Simulation summary

With r2SCAN+rVV10, we obtain for a surface Rh atom (bonded to 9 Rh, and to C and Al of the adsorbate; 0.2 Å above the adsorbate-free surface's top heavy atom) beside intact adsorbed AlMe2Cl on clean Rh(111) (surface concentration Γ = 1.01 nm⁻²) (remark: partly dissociated, with a bond stretched by over 18%; at best metastable, as a reacted form is lower) a smallest bonded Rh–Rh distance of 2.65 Å, a maximum Rh–Rh bond length of 2.80 Å, a r(Rh_surf–C_ads) of 2.14 Å and a r(Rh_surf–Al_ads) of 2.47 Å.
With HSE06, we obtain for Au_{Ga} in corundum-type Ga2O3 an emission FWHM at 300 K for hole capture in charge state 0 of 0.68 eV.
Calculations on Sc_{Hf} in CdI2-type HfS2 with r2SCAN+rVV10 with HSE06 band edges + a hydrogenic model with r2SCAN's band mass (remark: less sure for a partly filled d or f shell; this method missed its lab check) yield a (0/−1) defect level above the top of the valence band of 0.03 eV and a (0/−1) defect level below the bottom of the conduction band of 1.82 eV.
Calculations on the gas-phase dissociative electron attachment e⁻ + GaMe3(NH3) → GaMe3⁻ + NH3 with PBE0-D3(BJ)//ωB97X-D3(BJ) (remark: not checked against measurements) yield a reaction threshold energy from thermochemistry at 0 K of 0.79 eV.
Calculations on the gas-phase reaction Al(EtCp)Cl2 → Al(CH3)Cl2 + cyclo[C(CH2)CHCHCHCH] with r2SCAN+rVV10//PBE0-D3(BJ) (remark: the same calculation in ωB97M-V missed its lab check on main-group barriers; a bond opens before this saddle, over an unknown barrier) yield a ΔH‡(298 K), single step of 185.1 kJ mol⁻¹.
Calculations on the aqueous Si-Si cleavage reaction between H3PO4 and the SiH(SiH3)2-SiH3 cluster model of silicon (extra explicit H2O: 3, etchant: 1 mol/L, pathway: direct, no adduct) with ωB97M-V/C-PCM//B3LYP-D4 (remark: this method missed its lab check) yield a ΔG‡ at 25 °C (maximum rise in G from the reactants or any prior minimum) of 151.4 kJ mol⁻¹ and a log10 k (Eyring, per bond, k in s⁻¹, 25 °C, 1 M etchant) of -13.7.
With PBE0-D3(BJ) on r2SCAN+rVV10 geometries, we obtain for the reaction Si-C + H2O → Si-OH + H-C of one molecule with one Si-C bond in hydrogenated amorphous silicon carbon nitride (SiCN:H) with 21 at.% H (model composition Si46N32C26H28) (at one 1.92 Å bond picked as typical, with the attacked Si bonded to 1 H, 1 N and 2 C, and the leaving C to 4 Si at angles of 97°, 111° and 119° to the bond) (remark: not checked against measurements; the glass is a bond-switching model; this glass's gap and easiest reactions may be those of defects) an energy of the molecular precursor state relative to the gas-phase molecule plus the empty glass of -0.52 eV.
With r2SCAN-D4/SMD//B3LYP-D4, we obtain for the breaking of the Ge-O bond in a cluster model of SiGe oxide, GeF3-OSiH3, on reaction with H3PO4 in the aqueous phase (3 extra explicit H2O, [etchant] = 1 M, associative pathway) (remark: this method missed its lab check) a ΔG‡ at 25 °C (maximum rise in G from the reactants or any prior minimum) of 52.9 kJ mol⁻¹ and a log10 k (Eyring, per bond, k in s⁻¹, 25 °C, 1 M etchant) of 3.5.
Calculations on the reaction Si-H* + Ru(C6H6)(chd) → Si-Ru(chd)(C6H6·H)* (Ru(C6H6)(chd) = (benzene)(1,3-cyclohexadiene)ruthenium) on H-passivated Si(100)-2×1 with each dimer atom bonded to one H (cell footprint 1.18 nm²) with HSE06-D3(BJ)//r2SCAN+rVV10 (remark: not checked against measurements) yield an E(adsorbed products) − E(separated reactants) of -0.80 eV.
Calculations on AlCl3 adsorbed on clean Ru(0001) (1.01 nm² surface unit cell, gas-phase pressure of 10 Pa) with transition-state theory on r2SCAN+rVV10 yield a base-10 logarithm of the equilibrium fractional coverage of the intact adsorbate at 250 °C, without reactions of 0.0.
Calculations on the reaction Ir(chd)* → Ir(cyclo[CH2CHCHCHCHCH])* + H* on Ir(211) (chd: 1,3-cyclohexadiene) with r2SCAN+rVV10//rev-vdW-DF2 (remark: the same calculation in rev-vdW-DF2 missed its lab check; the barrier may be far too high, as the path may not begin at the reactant's lowest pose) yield an activation energy from the adsorbed reactant of 0.67 eV.
Calculations on an In atom (neighbours O at 2.09, 2.13, 2.30 and 2.34 Å; H at 1.74 Å; nearest metal Ga at 3.07 Å; 1.74 Å from the defect) at interstitial H (charge -1; as H on metal; nearest metals In at 1.7 Å, Ga at 2.9 Å, In at 3.0 Å, In at 3.4 Å and In at 3.4 Å) in In-Ga-Zn oxide (amorphous, 3:1:2 metal atomic ratio) with r2SCAN ΔSCF (remark: not checked against measurements; a learned potential made the glass; usually not the lowest form at this charge; without the cell's charged background, about 0.2 eV higher per unit of positive charge) yield a core-electron binding energy shift ΔCEBE of In 3d from the In mean in the defect-free film of -0.02 eV.